DFT results

| Formula | Case | Functional | Remark | Smallest bond length d(C–F) [Å] | Maximum C–F bond length [Å] | C–C bond length [Å] | Vertical position with respect to the top non-H surface atom prior to adsorption [Å] |
|---|---|---|---|---|---|---|---|
| HfO2(-111) (monoclinic, fluorinated, F coverage 18.3 nm⁻²) | C atom (bonded to 3 F and C) of intact adsorbed CF3COOH, adsorption density 0.76 nm⁻² | r²SCAN+rVV10 | the surface is metastable, as it has a lower form; a bond of the surface opens | 1.32 | 1.34 | 1.55 | 2.1 |